DFT results

crystal & case & theory & remark & result \\
\hline
hcp Sr & at the r2SCAN equilibrium geometry & r²SCAN & - & resistivity–mean free path product for transport along a, constant-λ approximation 35.4 ×10⁻¹⁶ Ω m²; product of bulk resistivity and electron mean free path for current along c, with constant mean free path 19.5 ×10⁻¹⁶ Ω m²; product of bulk resistivity and electron mean free path ρ$_{0λ}$ (constant λ, conductivity averaged over directions) 27.8 ×10⁻¹⁶ Ω m² \\
loss of one H atom from adsorbed COOH to the Pt(111) surface, leaving CO$_2$* and H* & - & optB88-vdW//rev-vdW-DF2 & the same calculation in rev-vdW-DF2 missed its lab check & intrinsic activation energy of the surface step, from the adsorbed reactant 0.71 eV \\
wurtzite Zn0.67Mg0.33O with Ce on 2.08% of the cation sites and compensating vacancies on 2.08% of the cation sites & stress-free, one quasi-random Zn30Mg16CeO48 cell & HSE06 & the same calculation in r2SCAN+rVV10 missed its lab check & high-frequency relative permittivity ε$_∞$ perpendicular to c 3.37; out-of-plane optical dielectric constant (parallel to c) 3.44 \\
O-vacancy defect near the interface of an amorphous Al$_2$O$_3$ film on amorphous InGa$_3$Zn$_2$O$_8$ & at a depth of 4.0 Å in amorphous Al$_2$O$_3$ from interface 2, 3-fold coordinated by Al & HSE06 & one site in one model; a metastable level; this method missed its lab check; includes rebonding & unrelaxed trap level (0 → +1, initial-state geometry) above the valence band top of amorphous InGa$_3$Zn$_2$O$_8$ 1.30 eV; reorganisation energy released in charge state +1 after vertical charge transition from 0 1.49 eV; mass-weighted displacement ΔQ between charge states +1 and 0 4.1 amu^½ Å \\